compound  space group  functional  formation energy [eV/atom]
Mg₉Sb₂PN₃  P4/mmm  DFT (r2SCAN)  -0.79